DFT results

zinc-blende-type Al0.75Sc0.25N alloyed with Hf, with cation-site fractions of 12.5% Hf and 4.17% compensating vacancies, zero external stress, random alloy modelled by one Al28Sc12Hf6N48 SQS
functional: HSE06 on r²SCAN+rVV10 geometries
remark: this method missed its lab check
computed VBM–CBM gap (counting any defect levels): 2.7 eV

polar orthorhombic (Pca21) ZrO2 with Y on 3.12% of the cation sites and Nb on 3.12% of the cation sites, stress-free, one quasi-random Zr30YNbO64 cell
functional: PBEsol
remark: not checked against measurements
mean high-frequency relative permittivity: 5.54

bare W(110), reaction SiH3(NiPr2) → SiH2(NiPr2)* + H* (SiH3(NiPr2) = (diisopropylamino)silane) at a full inhibitor layer of butanethiol (bound by BuSH → C4H9* + S* + ½ H2; 2.7 per nm²), less one molecule per cell,, 1.48 nm² cell
functional: optB88-vdW//r²SCAN+rVV10
remark: not checked against measurements
reaction energy to the adsorbed products, relative to the separated reactants: -2.78 eV

β-Ga2O3 (C2/m), interstitial N, net spin 1 μB at charge 0 and 0 μB at charge -1, in a metastable form at charge 0
functional: HISS + one-dimensional multiphonon theory with HSE06 coupling
remark: the carrier changes its orbital on the way; such values missed their lab check badly, and real capture can be far faster
direct multiphonon electron capture cross-section at 300 K, charge state 0: 1.5e-16 cm²

amorphous Ga-Zn-O with Ga:Zn = 5:1, O atom (bonded to 3 Ga; 2.94 Å from the defect) at interstitial H (charge -1; as a hydroxyl; nearest metals Ga at 2.4 Å, Ga at 2.4 Å, Zn at 2.9 Å, Ga at 2.9 Å and Ga at 3.3 Å)
functional: HSE06 on r²SCAN geometries
remark: such values missed their lab check; a learned potential made the glass; metals trap two of the electrons, and in HSE06 such forms are almost never as stable as charge +1
C_Q (e²qQ/h) of ¹⁷O: 6.59 MHz

elementary step CH3CC* → CH2CC* + H* on the Ni-terminated (100) surface of δ-Ni2Si (axes b < a < c)
functional: harmonic transition-state theory on rev-vdW-DF2
remark: this method missed its lab check on barriers
log10 of the forward rate coefficient in s⁻¹ at 200 °C: 3.2
log10 of the forward rate coefficient in s⁻¹ at 300 °C: 4.6
log10 of the forward rate coefficient in s⁻¹ at 400 °C: 5.6
log10 of the reverse rate coefficient in s⁻¹ per surface site at 300 °C, for unit coverages of the reacting species: 8.7

Si(100)-(2×1) with coadsorbed OH and H (one pair per dimer, all OH along one edge of the dimer row), band of the Hf-N stretch of N bonded to two C and Hf (mixed with the rock of CH3 bonded to N; 3 modes per cell) at the reacting site after the step O-H* + Hf(NEtMe)4 → O-Hf(NEtMe)3* + HNEtMe, cell area 1.2 nm²
functional: rev-vdW-DF2
remark: not checked against measurements; the product may have lower forms
IR intensity per cell with the field normal to the surface: 2.2 km/mol

zinc- and germanium-codoped wurtzite AlN, with 12.5% and 12.5% of cation sites occupied, respectively, stress-free, Al36Zn6Ge6N48 SQS supercell, one configuration, monodomain
functional: HSE06
remark: not checked against measurements
e33: 1.23 C/m2
e31: -0.54 C/m2
e15: -0.33 C/m2
effective thin-film piezoelectric coefficient e31,f: -0.88 C/m2

the gas-phase ion-pair formation e⁻ + Hf(NH2)3(NMe2) → Hf(NH2)3⁺ + NMe2⁻ + e⁻
functional: PBE0-D3(BJ)//ωB97X-D3(BJ)
remark: not checked against measurements
thermochemical threshold E_th(0 K): 9.26 eV

monoclinic HfO2, defect pair of the Cu interstitial and a N dopant on an O site, ground-state configuration in each charge state
functional: HSE06
remark: the supercell may bias an open shell's anisotropy; not checked against measurements
minimum eigenvalue of the elastic dipole tensor P(q = +1), electron chemical potential at the VBM (positive for a defect that expands the host): 2.4 eV
P_2 (principal elastic dipole components ordered P_1 ≤ P_2 ≤ P_3, positive = expansive), q = +1, E_F = E_VBM: 9.6 eV
highest elastic dipole principal value for the defect with charge +1, Fermi level at the top of the valence band (expansion positive): 16.1 eV

OH-terminated amorphous Al2O3 (7.2 OH nm⁻²), reaction W(CO)6 → W(CO)5* + CO, 1.11 nm² supercell
functional: ωB97M-V//r²SCAN+rVV10
remark: r2SCAN+rVV10 missed its lab check on barriers; one patch of a glass that a learned potential made; other bonds change too; the slab has a lower form
apparent barrier (transition state vs. separated reactants): 0.58 eV

NiSi (Pnma, No. 62), Fe solute, chemical-potential range limited by precipitation of the pure elements or by vacancies forming spontaneously, without other compounds as competing phases
functional: RPBE on r²SCAN geometries
remark: the same calculation in r2SCAN missed its lab check; this route is in doubt
equilibrium activation energy Q for diffusion via Ni vacancies in the Ni-rich limit, measured from its lowest-energy site: 4.28 eV
equilibrium activation energy for diffusion by the Ni vacancy mechanism, relative to its most stable site (Si-rich limit): 3.35 eV

zinc-blende SiGe, defect pair of the H interstitial and a vacant Si site, an ordered alloy, charge 0, spin 1/2, about Cs symmetry, nucleus: Ge with 4 Si at 2.40 to 2.41 Å, 3.96 Å from the atom with the most spin, mean of 2 alike
functional: DD-PBE0 on HSE06 geometries
remark: the isotropic part lacks core polarization
isotropic hyperfine coupling A_iso of the ⁷³Ge nucleus: -10.3 MHz
⁷³Ge axial hyperfine parameter b (defined by A∥ = a + 2b): -2.19 MHz

symmetric Σ5 [001] tilt grain boundary on the (310) plane of CsCl-type RuAl containing Cu in place of Al, with 1.18 solute atoms per square nanometre
functional: r2SCAN
remark: not checked against measurements
E_seg at the most stable site vs. the same site type in bulk RuAl (negative if bound): -0.83 eV

wurtzite polymorph of Zn0.67Mg0.33O with S substituting for 4.17 of every 100 anions, zero external stress, random alloy modelled by one Zn32Mg16O46S2 SQS
functional: r2SCAN
remark: not checked against measurements
static relative permittivity ε_r normal to c at constant strain: 7.49
static dielectric constant parallel to c at constant strain, ε_∥^S: 8.56

w-AlN, fully relaxed cell
functional: LDA
unit-cell dimension a: 3.088 Å
lattice parameter c: 4.945 Å